Simulation summary

Formula; Space group; Method; Compression modulus [GPa]
NiAuBi3; P21/m; r2SCAN; 52
CaAs2P; P-1, #2; r2SCAN; 46
CaLaMg; P4/nmm; r2SCAN+rVV10; 25
Fe3Ni13; Im-3m; r2SCAN; 212
Er3CuAu2Al3; P-62m, #189; r2SCAN; 102
NaCaPt2Ge; Cc, #9; r2SCAN; 76
CdInGaTe4; I-4; r2SCAN; 28
Mg8In7WF40; C2, #5; r2SCAN; 93
Hf3Be2B4; C2/m, #12; r2SCAN; 209
WMo8; I4/mmm; r2SCAN; 279
SrBi2Te4; R-3m, #166; r2SCAN; 22
BaAg4As2; P4_2/mnm, #136; r2SCAN; 70